monoclinic intermetallic Co2PdNi6 (C2/m) by r2SCAN -> DOS near E_F (about ±0.2 eV) 1.010 states/eV per atom, DOS spin polarization near E_F -74.73 %, max. atomic spin moment m_s 2.024 μ_B
monoclinic Ga3AlS4Br4 (Cm) by rVV10 -> lowest optical-branch frequency at the BZ center (negative for an imaginary mode) 44.48 1/cm
trigonal intermetallic FeCo9Pd2 (P3m1) by HSE03 -> magnetic moment per atom 1.85 μB/atom
monoclinic ordered Sn0.4Si0.2Ge0.4 (Cm) by r2SCAN -> unit cell dimension a 21.97 Å, lattice parameter b 4.223 Å, c lattice constant 5.979 Å, density 5.104 g/cm³, mean distance to the closest neighbouring atom 2.504 Å, conventional unit cell angle β 105.5 degrees
RuCo2IrRh2Al6 (Fmm2) by PBEsol -> formation energy per atom -0.85 eV atom⁻¹
orthorhombic intermetallic Sc5Bi (Cmmm) by PBEsol -> volume per atom 23.2 Å^3/atom
orthorhombic intermetallic Pt3Cu3Ga2 (Pmmm), fixed Ag3Cu3Ga2 cell by HSE06 -> computed E_gap 0.00 eV
monoclinic intermetallic Ru2CuAl6 (C2/m), atomic ordering with C2/m symmetry by optB88-vdW -> DOS near E_F (about ±0.4 eV) 0.463 states/eV per atom
orthorhombic PdK2F3Cl (Amm2) by SevenNet-0 (machine-learned potential) -> volume per atom 21.0 Å^3/atom
orthorhombic lithium tin lead oxide (Li8SnPbO8) (Amm2) by LDA+U -> volume per atom 10.5 Å^3/atom
tetragonal intermetallic Co6IrPt (P4/mmm) by LDA -> magnetic moment per atom 1.26 μB/atom
monoclinic Cd4GeSiO8 (P2/m), (010)-plane biaxial strain: +0.8% by r2SCAN -> computed E_gap 1.27 eV
monoclinic La3Ca3As2PS3 (Cm) by ωB97X -> computed lowest direct bandgap 6.005 eV
orthorhombic Ga2BPAs2 (Imm2), (001)-plane biaxial strain: +2% by r2SCAN -> volume per atom 19.0 Å^3/atom
hexagonal lithium copper selenide (LiCuSe) (P6_3/mmc) by r2SCAN -> formation energy per atom -0.71 eV atom⁻¹
tetragonal iron gallium silicide (Fe5Ga4Si) (P4/mmm) by HSE06 (remark: doubtful: it includes the strain energy of another functional's geometry) -> formation energy per atom 0.27 eV atom⁻¹
monoclinic Hg2MgSTe2 (Cm) by PBEsol (remark: without LO-TO splitting) -> highest Γ-point phonon frequency 338 1/cm
A15 GaV3 (Pm-3n) by rVV10 -> volume per atom 13.8 Å^3/atom
RbGeO (I4/mmm) by r2SCAN -> formation energy per atom -0.92 eV atom⁻¹
monoclinic niobium tantalum vanadium nitride (Nb3TaVN5) (Cm), (001)-plane biaxial strain: +2% by PBEsol -> strain energy 16.96 meV/atom, mean in-plane normal stress in the tension-positive convention 13.11 GPa
tetragonal ordered Hf0.8Zr0.2Co (P4/mmm) by MS-B86bl -> max. atomic spin moment m_s 1.345 μ_B
triclinic SnIn5Sb2AsTe (P1), (001)-plane biaxial strain: +3% by BEEF-vdW -> strain energy 10.45 meV/atom, mean in-plane normal stress in the tension-positive convention 1.510 GPa
PdCu4Ag (F-43m) by LDA -> volume per atom 12.4 Å^3/atom
orthorhombic titanium palladium germanide (TiPdGe) (Pnma) by r2SCAN -> first-shell Ti bond distance (max.) 3.397 Å
POI3 (Pmn21), +1% uniaxial strain along [001] by DD-RSH-CAM (remark: doubtful: the differences between the cells may be largely numerical noise or rounding) -> computed lowest direct bandgap 4.529 eV
Bi2S2ICl (P3m1) by r2SCAN+D3(BJ) -> electron effective mass m* 0.52 m_e
tetragonal intermetallic HfZnBi (I4/mmm), +4.5% [110]/[001] shear strain by OFR2 -> DOS near E_F (about ±0.2 eV) 0.462 states/eV per atom
hexagonal ruthenium boride (Ru2B3) (P6_3/mmc) by PBEsol -> formation energy per atom -0.35 eV atom⁻¹
tetragonal intermetallic Rh8Co (I4/mmm), at p = 4 GPa by PBEsol -> DOS near E_F (about ±0.2 eV) 1.422 states/eV per atom, DOS spin polarization near E_F 10.39 %
tetragonal intermetallic Ti2MoPt (P4/mmm) by optB88-vdW -> DOS near E_F (about ±0.2 eV) 0.690 states/eV per atom, G_H 42.25 GPa, isotropic Young's modulus in the Voigt–Reuss–Hill (VRH) scheme 117.9 GPa, C13 127.1 GPa, C33 313.4 GPa, C44 24.68 GPa
tetragonal intermetallic ZrGa3 (I4/mmm) by PBEsol -> C13 52.15 GPa, C33 202.8 GPa, C44 82.79 GPa, Poisson's ratio from the Hill-averaged bulk and shear moduli 0.204, polycrystalline longitudinal sound velocity 5.453 km/s, transverse sound velocity v_t of the polycrystalline aggregate 3.325 km/s
orthorhombic lead cadmium selenide (Pb3CdSe4) (Amm2), at p = 1 GPa by M08-SO -> computed lowest direct bandgap 2.893 eV, optical transition energy (median) 5.239 eV